Compound	Space group	Case	Method	Remark	Formation enthalpy [eV atom⁻¹]
Hf₂PtGa	Pmmm	-	LDA	doubtful: it includes the strain energy of another functional's geometry	-0.68
Cs₂CdPbBr₃Cl₃	R3m	(1,1) superlattice	PBE	doubtful: it includes the strain energy of another functional's geometry	-1.56